Computed values

With a mean-field microkinetic model on rev-vdW-DF2 (worse than guessing on published processes), we obtain for Rh thermal ALD process CpRh(CO)2/HCOOH on Rh(211) (doses: 10 Pa for 2 s then 100 Pa for 10 s, with 5 s purges) (remark: this model missed its lab check; every site acts as a step edge in the model; the precursor already loosens a ligand as it lands; the model has no sink for the precursor's carbon, so any that stays limits growth; self-limited growth, with solid C favoured) a net growth per cycle of rhodium at a deposition temperature of 400 °C of 0.25 atoms/nm².